DFT results

- individual aluminum atom adsorbed on the (110) surface of copper under an equibiaxial compressive strain of 3%: transition-state theory on RPBE with r2SCAN+rVV10's prefactor (remark: not checked against measurements; the adatom is metastable, as it's lower once it enters or rearranges the surface; the prefactor is assumed, and may be tenfold off; only a scale, as the barrier is under 3 kT) site-exchange rate per path with a top-layer atom, 250 °C 7.9e+11 s⁻¹, site-exchange rate per path with a top-layer atom, 400 °C 1.3e+12 s⁻¹